First-principles data

[r2SCAN+rVV10] Ga₂Te₃ analogue of monolayer α-In₂Se₃, 2×2 supercell search minimum, cell fixed to the polar form, space group P1 (remark: not checked against measurements; the polar form is unstable; only roughly relaxed, and may have returned to the polar or another known form): magnitude of ΔV across it = 0.08 V, thickness between the outermost atomic planes = 8.08 Å